rev-vdW-DF2 gives an atomically thin sheet of Ge1 S1 Sb2 Te3 (space group No. 160) (number of layers: 1) a hole mass (harmonic mean over directions) of 0.206 m_e.
PBE+D3(BJ) predicts that a sheet of Sn2SSe3 (space group C2/m) (2 layers) has a hole mass (harmonic mean over directions) of 0.369 m_e.